Computed values

Within DFT-HSE06, AlCrF6 in No. 148 is found to have a max abs(m) in Cr atomic spheres of 2.44 μ_B.
Within DFT-r2SCAN, Y3Au4Si4 in Immm is found to have an Im ε_inter at ħω = 3 eV of 17 and an Im ε_inter at ħω = 5 eV of 7.7.
Within r²SCAN shifted to the HSE06 gap, K3TlCr2O8 in No. 164 is found to have a direct optical absorption onset E_onset at 1 μm⁻¹ of 3.60 eV, a calculated energy difference ΔE (absorption onset minus band gap) of 0.11 eV, a direct optical absorption onset E_onset at 10 μm⁻¹ of 3.60 eV, an absorption coefficient at 589 nm from direct transitions of 0.00 per μm and a limiting efficiency of a 0.5-micrometre-thick solar cell based on the direct absorption spectrum of 0.8 %.
GdReB4 in No. 55 was studied in DFT-r2SCAN, where its per-atom electron population of the occupied B(2p) states equals 2.5 and its DOS-weighted average of E − EF over occupied B 2p states equals -4.90 eV.
Within r²SCAN+rVV10 shifted to the HSE06 gap, Fr2PoBr2Cl4 in No. 139 is found to have a direct optical absorption onset E_onset at 1 μm⁻¹ of 3.92 eV, a calculated energy difference ΔE (absorption onset minus band gap) of 0.38 eV, a direct optical absorption onset E_onset at 10 μm⁻¹ of 3.98 eV, an absorption coefficient at 589 nm from direct transitions of 0.00 per μm and a limiting efficiency of a 0.5-micrometre-thick solar cell based on the direct absorption spectrum of 0.1 %.
Pd6AgGe in No. 123 was studied in DFT-r2SCAN, where its per-atom electron population of the occupied Ge(4p) states equals 2.6 and its DOS-weighted average of E − EF over occupied Ge 4p states equals -4.44 eV.
YMg2Rh in No. 63 was studied in DFT-r2SCAN, where its bulk resistivity times mean free path along the axis where the product is largest equals 19.8 ×10⁻¹⁶ Ω m².
Within DFT-r2SCAN, CeUSbN2 in No. 107 is found to have an absolute local spin moment on Ce including SOC of 0.16 μ_B and an absolute local spin moment on U including SOC of 0.88 μ_B.
Na2AgMgF6 in No. 14 was studied in DFT-r2SCAN, where its Na-site Vzz equals 0.99 ×10²¹ V/m², its sodium electric field gradient (EFG) asymmetry parameter equals 0.59, its magnitude of the Na quadrupole coupling constant equals 2.50 MHz, its highest pure quadrupole resonance frequency of sodium equals 1.32 MHz, its Ag-site Vzz equals -19.2 ×10²¹ V/m² and its silver electric field gradient (EFG) asymmetry parameter equals 0.18.
Within DFT-r2SCAN, TaW3Mo4 in Pmmm is found to have a reflectance (λ = 450 nm) of 55 %, a reflectance (λ = 550 nm) of 54 %, a reflectance (λ = 633 nm) of 57 % and a reflectance (λ = 650 nm) of 59 %.
Within DFT-r2SCAN, YScNi2 in No. 38 is found to have a reflectance (λ = 450 nm) of 53 %, a reflectance (λ = 550 nm) of 55 %, a reflectance (λ = 633 nm) of 58 % and a reflectance (λ = 650 nm) of 59 %.
Y20Sn12C in No. 10 was studied in DFT-r2SCAN, where its mean net atomic charge of Y from Bader analysis equals 1.45 e, its mean net atomic charge of Sn from Bader analysis equals -2.19 e and its mean net atomic charge of C from Bader analysis equals -2.55 e.
Au5In2Ga in No. 1 was studied in DFT-r2SCAN, where its plasma energy ħω_p equals 6.13 eV, its Fermi velocity vF (rms) equals 9.39 ×10⁵ m/s, its ρλ equals 13.0 ×10⁻¹⁶ Ω m², its minimum plasma frequency equals 5.67 eV, its largest principal plasma frequency equals 6.50 eV and its best-axis ρλ equals 11.8 ×10⁻¹⁶ Ω m².
Within DFT-r2SCAN, CeRhAl4Si2 in P4/mmm is found to have a ΔHf of -0.67 eV/atom.
Within DFT-r2SCAN, BaSrNi4Ge2 in P-6m2 is found to have an elastic tensor component C11 of 181 GPa, an elastic tensor component C12 of 72.6 GPa, an elastic tensor component C13 of 27.1 GPa, an elastic tensor component C33 of 117 GPa and an elastic tensor component C44 of 13.2 GPa.
Within DFT-r2SCAN, KClO3 in No. 62 is found to have a magnitude of the Cl quadrupole coupling constant of 55.5 MHz and a highest pure quadrupole resonance frequency of chlorine of 27.7 MHz.